[LAK on r2SCAN geometries] amorphous oxide of In and Zn in the atomic ratio 2:1, In atom (bonded to 6 O; 2.85 Å from the defect) at interstitial H (charge +1; as a hydroxyl; nearest metals Zn at 2.4 Å, In at 2.5 Å, Zn at 2.5 Å, In at 2.9 Å and Zn at 3.1 Å) (remark: such values missed their lab check, which had only other elements; a learned potential made the glass): quadrupole coupling C_Q of ¹¹⁵In = -180 MHz
[LAK on r2SCAN geometries] non-crystalline In–Ga–Zn oxide with [In]:[Ga]:[Zn] = 1:2:1, In atom (bonded to 5 O at 1.99 to 2.30 Å), pristine, quenched model 8 (remark: such values missed their lab check, which had only other elements; a learned potential made the glass; the sign means little, as η is near 1): quadrupole coupling C_Q of ¹¹⁵In = -300 MHz
[HSE06 on r2SCAN geometries] non-crystalline In–Ga–Zn oxide with [In]:[Ga]:[Zn] = 10:1:1, In atom (bonded to 5 O; to 6 O without the defect; 3.59 Å from the defect) at interstitial H (charge -1; as H on metal; nearest metals In at 1.9 Å, In at 2.0 Å, Zn at 2.5 Å, In at 3.0 Å and In at 3.6 Å) (remark: such values missed their lab check, which had only other elements; a learned potential made the glass; usually not the lowest form at this charge): quadrupole coupling C_Q of ¹¹⁵In = -284 MHz
[LAK on r2SCAN geometries] amorphous oxide of In and Ga in the atomic ratio 2:1, In atom (bonded to 5 O at 2.09 to 2.33 Å), pristine, quenched model 4 (remark: such values missed their lab check, which had only other elements; a learned potential made the glass): quadrupole coupling C_Q of ¹¹⁵In = 386 MHz
[r2SCAN meta-GGA] non-crystalline In–Ga–Zn oxide with [In]:[Ga]:[Zn] = 3:2:1, In atom (bonded to 6 O; 3.47 Å from the defect) at interstitial H (charge -1; as a hydroxyl; nearest metals Ga at 2.6 Å, In at 2.7 Å, In at 2.8 Å, In at 3.0 Å and In at 3.4 Å) (remark: such values missed their lab check, which had only other elements; a learned potential made the glass; it may ionize in a larger cell; metals trap two of the electrons, and in HSE06 such forms are almost never as stable as charge +1): quadrupole coupling C_Q of ¹¹⁵In = -231 MHz, field-gradient asymmetry η = 0.69
[r2SCAN meta-GGA] amorphous In-Zn oxide (In:Zn = 1:1), In atom (with a share of the trapped electrons; neighbours O at 2.16, 2.26, 2.27, 2.29 and 2.29 Å; nearest metal Zn at 3.13 Å; 1.96 Å from the defect) at an O vacancy (charge 0; the missing O was bonded to 3 In; nearest metals In at 2.0 Å, In at 2.3 Å, In at 2.6 Å, Zn at 3.2 Å and Zn at 3.3 Å) (remark: such values missed their lab check, which had only other elements; a learned potential made the glass; it may ionize in a larger cell): quadrupole coupling C_Q of ¹¹⁵In = -83 MHz, field-gradient asymmetry η = 0.24
[r2SCAN meta-GGA] glassy In2O3, In atom (bonded to 5 O; 2.90 Å from the defect) at interstitial H (charge +1; as a hydroxyl; nearest metals In at 2.4 Å, In at 2.6 Å, In at 2.7 Å, In at 2.9 Å and In at 3.0 Å) (remark: such values missed their lab check, which had only other elements; a learned potential made the glass; the sign means little, as η is near 1): quadrupole coupling C_Q of ¹¹⁵In = -207 MHz, field-gradient asymmetry η = 0.95
[LAK on r2SCAN geometries] amorphous In-Ga-Zn oxide (In:Ga:Zn = 3:1:1), In atom (bonded to 6 O; 2.57 Å from the defect) at interstitial H (charge +1; as a hydroxyl; nearest metals In at 2.6 Å, In at 2.6 Å, In at 2.6 Å, Ga at 2.7 Å and In at 2.8 Å) (remark: such values missed their lab check, which had only other elements; a learned potential made the glass; includes a lasting rearrangement of the glass): quadrupole coupling C_Q of ¹¹⁵In = 240 MHz
[r2SCAN with semicore states] amorphous oxide of In and Ga in the atomic ratio 1:1, In atom (bonded to 5 O at 2.05 to 2.56 Å), pristine, quenched model 5 (remark: such values missed their lab check, which had only other elements; a learned potential made the glass): quadrupole coupling C_Q of ¹¹⁵In = -217 MHz
[HSE06 on r2SCAN geometries] amorphous oxide of In and Zn in the atomic ratio 1:3, In atom (bonded to 5 O; to 6 O without the defect; 2.65 Å from the defect) at an O vacancy holding two H (charge +2; as one H on metal and a hydroxyl; the missing O was bonded to 3 In and 1 Zn; nearest metals Zn at 1.7 Å, In at 2.0 Å, In at 2.6 Å, In at 3.0 Å and In at 3.6 Å) (remark: such values missed their lab check, which had only other elements; a learned potential made the glass; the sign means little, as η is near 1): quadrupole coupling C_Q of ¹¹⁵In = 201 MHz
[LAK on r2SCAN geometries] non-crystalline In–Ga–Zn oxide with [In]:[Ga]:[Zn] = 5:1:3, In atom (bonded to 6 O at 2.11 to 2.51 Å), pristine, quenched model 6 (remark: such values missed their lab check, which had only other elements; a learned potential made the glass; the sign means little, as η is near 1): quadrupole coupling C_Q of ¹¹⁵In = -196 MHz
[LAK on r2SCAN geometries] non-crystalline In–Ga–Zn oxide with [In]:[Ga]:[Zn] = 2:3:1, In atom (bonded to 5 O; 3.96 Å from the defect) at an O vacancy (charge 0; the missing O was bonded to 1 In and 2 Ga; nearest metals Ga at 1.6 Å, Ga at 1.6 Å, In at 2.3 Å, Ga at 3.5 Å and Ga at 3.8 Å) (remark: such values missed their lab check, which had only other elements; a learned potential made the glass): quadrupole coupling C_Q of ¹¹⁵In = -303 MHz
[LAK on r2SCAN geometries] amorphous oxide of In and Ga in the atomic ratio 3:1, In atom (bonded to 5 O and 1 H; to 6 O without the defect; 1.92 Å from the defect) at an O vacancy holding two H (charge 0; as two H on metals; the missing O was bonded to 4 In; nearest metals In at 2.2 Å, In at 2.2 Å, In at 2.2 Å, In at 2.4 Å and In at 3.7 Å) (remark: such values missed their lab check, which had only other elements; a learned potential made the glass; the sign means little, as η is near 1): quadrupole coupling C_Q of ¹¹⁵In = -192 MHz
[LAK on r2SCAN geometries] amorphous oxide of In and Zn in the atomic ratio 5:1, In atom (bonded to 5 O; 2.27 Å from the defect) at an O vacancy holding two H (charge 0; as two H on metals; the missing O was bonded to 3 In; nearest metals In at 1.8 Å, In at 2.3 Å, In at 2.4 Å, In at 3.1 Å and In at 3.3 Å) (remark: such values missed their lab check, which had only other elements; a learned potential made the glass): quadrupole coupling C_Q of ¹¹⁵In = 291 MHz
[r2SCAN meta-GGA] amorphous oxide of In and Ga in the atomic ratio 1:2, In atom (bonded to 6 O; to 5 O without the defect; 2.61 Å from the defect) at interstitial H (charge +1; as a hydroxyl; nearest metals Ga at 2.5 Å, In at 2.6 Å, Ga at 2.7 Å, Ga at 2.8 Å and In at 3.2 Å) (remark: such values missed their lab check, which had only other elements; a learned potential made the glass): quadrupole coupling C_Q of ¹¹⁵In = 327 MHz, field-gradient asymmetry η = 0.34
[LAK on r2SCAN geometries] glassy InGaZnO4, In atom (with a share of the trapped electrons; neighbours O at 2.14, 2.18, 2.30 and 2.32 Å; nearest metal Ga at 2.61 Å; 1.52 Å from the defect) at an O vacancy with one H 2.6 Å away (charge -1; as H on metal; the missing O was bonded to 1 In, 1 Ga and 1 Zn; the metals nearest to the vacant site are In at 1.5 Å, Ga at 1.6 Å, Ga at 2.6 Å, Ga at 3.5 Å and Ga at 3.6 Å) (remark: such values missed their lab check, which had only other elements; a learned potential made the glass; the structure isn't a minimum in HSE06; metals trap two of the electrons, and in HSE06 such forms are almost never as stable as charge +1): quadrupole coupling C_Q of ¹¹⁵In = -283 MHz, field-gradient asymmetry η = 0.52
[r2SCAN meta-GGA] amorphous In-Ga-Zn oxide (In:Ga:Zn = 4:1:1), In atom (bonded to 6 O; 2.79 Å from the defect) at interstitial H (charge +1; as a hydroxyl; nearest metals Ga at 2.7 Å, Ga at 2.7 Å, In at 2.8 Å, In at 2.8 Å and In at 3.0 Å) (remark: such values missed their lab check, which had only other elements; a learned potential made the glass): quadrupole coupling C_Q of ¹¹⁵In = 237 MHz, field-gradient asymmetry η = 0.53
[LAK on r2SCAN geometries] non-crystalline In–Ga–Zn oxide with [In]:[Ga]:[Zn] = 2:1:1, In atom (bonded to 5 O at 2.05 to 2.16 Å), pristine, quenched model 8 (remark: such values missed their lab check, which had only other elements; a learned potential made the glass): quadrupole coupling C_Q of ¹¹⁵In = 201 MHz
[LAK on r2SCAN geometries] amorphous oxide of In and Zn in the atomic ratio 1:2, In atom (bonded to 5 O at 2.07 to 2.31 Å), pristine, quenched model 6 (remark: such values missed their lab check, which had only other elements; a learned potential made the glass; the sign means little, as η is near 1): quadrupole coupling C_Q of ¹¹⁵In = -188 MHz
[r2SCAN with semicore states] non-crystalline In–Ga–Zn oxide with [In]:[Ga]:[Zn] = 5:1:6, In atom (bonded to 6 O at 2.11 to 2.36 Å), pristine, quenched model 7 (remark: such values missed their lab check, which had only other elements; a learned potential made the glass; the sign means little, as η is near 1): quadrupole coupling C_Q of ¹¹⁵In = 179 MHz
[HSE06 on r2SCAN geometries] non-crystalline In–Ga–Zn oxide with [In]:[Ga]:[Zn] = 2:1:3, In atom (bonded to 6 O; 3.25 Å from the defect) at interstitial H (charge -1; as H on metal; nearest metals Zn at 1.7 Å, Zn at 1.7 Å, Zn at 2.5 Å, Zn at 2.7 Å and In at 3.0 Å) (remark: such values missed their lab check, which had only other elements; a learned potential made the glass; usually not the lowest form at this charge; includes a lasting rearrangement of the glass): quadrupole coupling C_Q of ¹¹⁵In = 109 MHz
[HSE06 on r2SCAN geometries] non-crystalline In–Ga–Zn oxide with [In]:[Ga]:[Zn] = 2:1:2, In atom (with a share of the trapped electrons; neighbours O at 2.17, 2.21, 2.28, 2.29 and 2.33 Å; nearest metal In at 2.84 Å; 3.04 Å from the defect) at interstitial H (charge -1; as a hydroxyl; nearest metals Zn at 2.5 Å, In at 2.7 Å, In at 2.8 Å, In at 3.0 Å and Zn at 3.1 Å) (remark: such values missed their lab check, which had only other elements; a learned potential made the glass; metals trap two of the electrons, and in HSE06 such forms are almost never as stable as charge +1; includes a lasting rearrangement of the glass): quadrupole coupling C_Q of ¹¹⁵In = -111 MHz, field-gradient asymmetry η = 0.45
[LAK on r2SCAN geometries] amorphous oxide of In and Zn in the atomic ratio 1:5, In atom (bonded to 5 O; 3.62 Å from the defect) at an O vacancy holding two H (charge 0; as two H on metals; the missing O was bonded to 4 Zn; nearest metals Zn at 1.9 Å, Zn at 1.9 Å, Zn at 2.3 Å, Zn at 2.4 Å and Zn at 3.1 Å) (remark: such values missed their lab check, which had only other elements; a learned potential made the glass): quadrupole coupling C_Q of ¹¹⁵In = 143 MHz
[LAK on r2SCAN geometries] amorphous In-Ga-Zn oxide (In:Ga:Zn = 3:1:2), In atom (bonded to 5 O; 3.86 Å from the defect) at an O vacancy with one H 2.0 Å away (charge -1; as H on metal; the missing O was bonded to 3 In; the metals nearest to the vacant site are In at 1.7 Å, In at 1.7 Å, In at 2.2 Å, Ga at 3.6 Å and Ga at 3.6 Å) (remark: such values missed their lab check, which had only other elements; a learned potential made the glass; metals trap two of the electrons, and in HSE06 such forms are almost never as stable as charge +1): quadrupole coupling C_Q of ¹¹⁵In = 238 MHz